First-principles data

sodium osmium fluoride NaOsF₆ (R3̄, rhombohedral)
functional: r2SCAN+SOC
net magnetization: 0.36 μ_B/atom

tetragonal WCaO₄, uniaxial [001] strain of +1.5%
functional: r²SCAN
computed Eg: 4.61 eV